The (100) surface of FeSe2 (space group Pa-3) (no spin) was studied in r2SCAN, where its ionization energy equals 5.13 eV. Within r2SCAN, Zn3WS4 (space group P-43m) is found to have a volume of 19.9 Å³/atom. Within Boltzmann equation in r²SCAN, with Be's mass set to 24.3, Be6GeO8 (space group P-42m) (temperature: 300, mass of: Be, mass: 24.3) is found to have a share of the lattice thermal conductivity that is tunnelling between modes at 300 K by the Boltzmann equation in r2SCAN, with one element's mass changed of 0.71 %, a share of the heat-carrying phonons' scattering that is by four-phonon collisions at 300 K by the Boltzmann equation in r2SCAN, with one element's mass changed of 2.0 %, a free path beyond which half of the heat is carried at 300 K by the Boltzmann equation in r2SCAN, with one element's mass changed of 107.1 nm, a lattice thermal conductivity along a at 300 K by the Boltzmann equation in r2SCAN, with one element's mass changed of 50.98 W/(m K), a lattice thermal conductivity along b at 300 K by the Boltzmann equation in r2SCAN, with one element's mass changed of 50.98 W/(m K) and a lattice thermal conductivity along c at 300 K by the Boltzmann equation in r2SCAN, with one element's mass changed of 45.23 W/(m K). Li3ScTiV3Co5Ge5 (space group Imm2) was studied in r²SCAN+rVV10, where its shear modulus equals 101 GPa and its Young's modulus equals 250 GPa. Within HSE06 with spin-orbit coupling where it matters, averaged at 300 K, Sn2La2O7 pyrochlore (carriers: holes) is found to have a mean hole mass in HSE06 of 2.12 mₑ. K2Ge2O3 (space group I213) was studied in r²SCAN+rVV10, where its calculated band gap equals 1.87 eV. Within PBEsol, the (001) surface of HfZrAlSi (space group Amm2) is found to have a surface energy of 2.10 J/m2. ThBiAc2LaO4Te (space group P4/nmm) was studied in HSE06, where its volume equals 23.2 Å³/atom.